Within HSE06 hybrid DFT, Cd1 Fe2 Ti1 [P4/mmm, #123] (remark: doubtful) is found to have a magnetic moment per atom of 1.05 μ_B/atom.

Ba3 Fe2 O9 Sn1 [P-3m1, #164] was studied in r2SCAN meta-GGA, where its magnetic moment per atom equals 0.53 μ_B/atom.

Within BLYP, Mn3Pt [Pm-3n] (spins parallel) is found to have a magnetic moment per atom of 0.47 μ_B/atom.

Hg1 Mn1 S1 Se1 [P3m1, #156] was studied in DFT (PBEsol) (remark: not the ground state), where its magnetic moment per atom equals 1.24 μ_B/atom.

Co7 Ta1 [Fm-3m, #225] was studied in DFT (PBEsol), where its magnetic moment per atom equals 1.06 μ_B/atom.

Al2 Fe9 In1 [P-3m1, #164] was studied in HISS, where its magnetic moment per atom equals 2.14 μ_B/atom.

Within r2SCAN meta-GGA, Au2 Mn1 Sc1 [P4/mmm, #123] (remark: not the ground state) is found to have a magnetic moment per atom of 1.05 μ_B/atom.

vanadyl dibromide [Immm, #71] (alternating spin-up and spin-down (110) planes) was studied in DFT-LDA, where its magnetic moment per atom equals 0.00 μ_B/atom.

Within ωB97X, Cu1 Eu1 F1 S1 [P4/nmm, #129] (uniaxially strained by +2% along [001]) is found to have a magnetic moment per atom of 1.75 μ_B/atom.

Co4 Cu3 [I4/mmm, #139] (uniaxially strained by -3% along [100]) was studied in HSE06 hybrid DFT (remark: doubtful: the cells may be in different spin or electronic states, so their differences needn't come from the stated change), where its magnetic moment per atom equals 1.07 μ_B/atom.

Within r2SCAN meta-GGA, Cr4 Se8 V1 [P-3m1, #164] is found to have a magnetic moment per atom of 1.00 μ_B/atom.

Cs1 I6 Mn1 Sc1 [P312, #149] (+1.5% isotropic strain within the (0001) plane) was studied in B1WC, where its magnetic moment per atom equals 0.56 μ_B/atom.

Within r2SCAN meta-GGA, Ni1 O2 Zn1 [R3m, #160] (udud magnetic order) is found to have a magnetic moment per atom of 0.00 μ_B/atom.

Within AM05, TiNi7 [P-6m2] is found to have a magnetic moment per atom of 0.16 μ_B/atom.

As3 Mn4 Ru8 Sb1 [Pm-3m, #221] (uniaxially strained by -1.5% along [001]) was studied in DFT (PBEsol), where its magnetic moment per atom equals 0.99 μ_B/atom.

Co2 Mg1 [Fd-3m, #227] was studied in SCAN+rVV10, where its magnetic moment per atom equals 1.07 μ_B/atom.